formula, space group, functional, calculated band gap [eV]
Pb3Bi2Te2Se4, #166, HSE06, 0.74
RhPdCu, #59, HSE06, 0.00
Na4WO5, #2, HSE06, 5.04
MgPdSi2, P21/m, r²SCAN, 0.00
Ba2LaSbO6, #148, HSE06, 5.86
MgTi3Zn6, #11, r²SCAN, 0.00
aktashite (Cu6Hg3As4S12), -, HSE06, 1.25
C32H32N2O2, #2, HSE06, 1.98
C6H2N10O10, #14, HSE06, 3.80
Li2TcO4, #122, HSE06, 1.60
C20H28Cu3N4O16, #2, HSE06, 4.00
MgFe2P2, #139, r²SCAN, 0.00